Computed values

r²SCAN ΔSCF on r²SCAN+rVV10 geometries gives a surface Hf atom (bonded to 4 O, and to C of the adsorbate; 0.8 Å below the adsorbate-free surface's top heavy atom) beside intact adsorbed C2H4 on clean monoclinic HfO2(001) slab (coverage 0.95 per nm²) (remark: its lab check passed, but had no case like this; the surface is metastable, as it has a lower form; its calibration, in a metal, may not carry over; a bond of the surface opens; less sure for a transition metal in a compound) a Hf 4f7/2 core-level binding energy (CLBE, from the surface's pre-adsorption vacuum level, aligned to one measured peak) of 21.79 eV. r2SCAN gives vanadium interstitial migration in niobium diboride [P6/mmm] a net atomic charge of V from Bader analysis, lowest-energy state of 0.64 e, a V magnetic moment in the lowest-energy configuration of 0 Bohr magnetons, a relaxation volume in the lowest-energy state of 21.4 Å^3 and a d_min(V-B) in the lowest-energy configuration of 1.97 Å. B2GP-PLYP-D3(BJ)//ωB97X-D3(BJ) predicts that gaseous NiH(iPr-amd) (name: (N,N'-diisopropylacetamidinato)hydridonickel) (remark: the singlet is spin-contaminated, so the true gap may differ much) has an Eel(S = 0) − Eel(S = 1) of 0.41 eV. RPBE on r²SCAN geometries predicts that an extra Na atom in amorphous Ti47N33O20 (relaxed from the largest voids, mean over sites) (remark: the same calculation in r2SCAN missed its lab check; a learned potential made the glass; other atoms move most in some hops; single hops understate the barrier to diffusion) has a lowest barrier for a single hop of 0.96 eV and a saddle-point energy of the lowest-barrier hop relative to bulk Na of 1.78 eV. binary-encounter-Bethe (BEB) theory on G0W0 levels//ωB97X-D3(BJ) gives gaseous CF3CH2CH3 (name: 1,1,1-trifluoropropane) (remark: not checked against measurements) a 200 eV total electron ionisation (EI) cross-section of 8.99 Å², a 500 eV total electron ionisation (EI) cross-section of 5.72 Å² and a 1000 eV total electron ionisation (EI) cross-section of 3.58 Å². r²SCAN+rVV10 on rev-vdW-DF2 geometries gives Pb single atom + V_S(top) + V_S(bottom), same column, in free-standing 1H-NbS2 monolayer (remark: this method missed its lab check; noisy, as this method makes the sheet falsely magnetic; a lower state that displaces an atom of the sheet isn't counted) a depth of the deepest binding site below the free-atom energy (positive if bound) of 3.98 eV and an energy of the most strongly bound site measured from the adatom state on the pristine sheet of -0.28 eV. r2SCAN gives an amorphous oxide with a metal composition of In:Ga:Zn = 2:1:1 (defect-free) (remark: such values missed their lab check; a learned potential made the glass) a mean size of the quadrupole coupling C_Q of ⁶⁷Zn, highest of 8 quenched samples of 26.0 MHz, a 1σ sample-to-sample spread in the mean absolute ⁶⁷Zn quadrupolar coupling constant C_Q across 8 quenched samples of 2.2 MHz, a mean size of the quadrupole coupling C_Q of ⁷¹Ga, mean over 8 quenched samples of 16.1 MHz, a mean size of the quadrupole coupling C_Q of ⁷¹Ga, lowest of 8 quenched samples of 13.9 MHz, a gallium-71 mean absolute C_Q (max of 8 quenched samples) of 17.5 MHz and a 1σ spread of the average magnitude of the ⁷¹Ga nuclear quadrupole coupling constant (C_Q) over 8 quenched structures of 1.2 MHz. LAK + defect scattering theory predicts that an interstitial C atom adjacent to a single vacancy in metallic silver [Fm-3m] has a Δρ0/c in the dilute limit of 10.7 μΩ cm per at.%. HSE06 gives a Zn-on-Ga substitution adjacent to a Zn-on-Ga substitution in wurtzite gallium mononitride (charge 0, spin 1, about Cs symmetry, nucleus: N with 2 Ga at 1.93 Å and 2 Zn at 2.06 Å, with the most spin) (remark: probably depends on the cell's size) a ¹⁴N principal hyperfine coupling constant (smallest in magnitude) of 0.77 MHz, a ¹⁴N principal hyperfine coupling constant (middle by magnitude) of -4.84 MHz, a principal ¹⁴N hyperfine coupling constant of largest magnitude of 34.4 MHz and a core polarisation term of the ¹⁴N isotropic HFCC of -15.3 MHz. a collision-limit estimate on CCSD(T)//PBE0-D3(BJ) gives the gas-phase reaction Cu(dmap) → Cu + dmap (dmap: 1-dimethylamino-2-propoxo) (remark: not checked against measurements; the program warned about an electronic state) an upper-bound log10 k(p→∞) at 200 °C, with k in s⁻¹ of -20.9, an upper-bound log10 k(p→∞) at 300 °C, with k in s⁻¹ of -14.3 and an upper-bound log10 k(p→∞) at 400 °C, with k in s⁻¹ of -9.6. all-electron r²SCAN ΔSCF on r²SCAN+rVV10 geometries gives an I atom (bonded to Sb; one of 3 alike) of gaseous antimony triiodide (SbI3) (isolated molecule) (remark: its lab check passed, but lacked some of these elements) a chemical shift ΔEb of the iodine 3d5/2 binding energy relative to iodine bonded to hydrogen in HI vapour of -1.35 eV. optB88-vdW on rev-vdW-DF2 geometries gives an ordered monolayer of the carboxylic acid C3H6O2 (R-COOH → RCOO* + ½ H2, R = ethyl) on bare Al(111) (4.15 molecules per nm², 2 per cell) (remark: this kind of calculation missed its lab check; such changes were mostly too negative; noisy by about 0.05 eV; a thicker slab binds a little more weakly) a work-function modification Δϕ due to the coating of -1.58 eV. PBEsol on HSE06 geometries gives an Al-on-Si substitution adjacent to an Al-on-Si substitution in disilicon dinitride oxide [Cmc2_1] (charge 0, spin 1, about C1 symmetry, nucleus: O with 2 Si at 1.61 to 1.64 Å, 4.54 Å from the atom with the most spin) an a_iso(¹⁷O) of -3.10 MHz, an anisotropic ¹⁷O hyperfine coupling constant b (A∥ = a + 2b) of -2.36 MHz, a ¹⁷O NQCC of -4.66 MHz and a Voronoi spin population of the atom of 0.027 electrons. rev-vdW-DF2 predicts that the loss of Cl from Al(CH3CH(CH2)CH3)Cl* forming Al(CH3CH(CH2)CH3)* and Cl* over NiAl(100) (Al-terminated) has an Al-Cl separation at the saddle point for the dissociating bond of 2.96 Å, an imaginary frequency of the transition state (magnitude, rigid slab) of 83 1/cm and a zero-point energy correction to the forward activation energy of -0.01 eV. r²SCAN+rVV10//rev-vdW-DF2 gives the elementary step HCOOH* → COOH* + H* on C6H6-covered Mo(321) with 1.2 preadsorbed C6H6 per nm² (1.67 nm² cell) (remark: the same calculation in rev-vdW-DF2 missed its lab check on clean surfaces' barriers; any barrier to entering the layer is left out) a transition-state energy referenced to the vapor-phase reactant of -1.80 eV. r²SCAN ΔSCF on r²SCAN+rVV10 geometries gives a C atom (in C5H16NSi, which has no bond to the surface; bonded to 3 H and Si; C-Si 1.86 Å) of reacted SiMe3(NMe2) (turned into C5H16NSi (with H from the slab, with no bond to the surface)) on α-quartz-type SiO2(10-10) with a vicinal silanol density of 7.6 per nm² (coverage 0.76 per nm²) (remark: its lab check passed, but had no case like this; other products may be lower) a C 1s core-level binding energy (CLBE, from the surface's pre-adsorption vacuum level, aligned to one measured peak) of 291.00 eV.